First-principles data

wurtzite ZnO with Be on 8.33% of the cation sites, stress-free, one quasi-random Zn44Be4O48 cell, single domain by PBEsol (remark: the same calculation in r2SCAN+rVV10 missed its lab check) -> piezoelectric coefficient d33 10.4 pm/V, piezoelectric coefficient d31 -5.3 pm/V, piezoelectric coefficient d15 -12.0 pm/V, effective thin-film piezoelectric constant d33,f, clamped in plane, along c 5.29 pm/V